In the lab, HgGa2Se4 (I-4) shows a band gap of 1.95 eV (single crystal, photoelectric measurements).
Q: What does G0W0 with spin-orbit coupling give for defect chalcopyrite mercury selenogallate?
A: The calculated band gap is 1.96 eV.

Q: What does DD-RSH-CAM with spin-orbit coupling give for rhombohedral PtMgF6 (R-3)?
A: The calculated band gap is 8.30 eV.

Q: What does HSE06 hybrid DFT give for orthorhombic germanous oxide (P212121)?
A: The calculated band gap is 1.67 eV.

Task: estimate the r2SCAN meta-GGA result for Mn3FeGe2 (Amm2).
Answer: calculated band gap 0.00 eV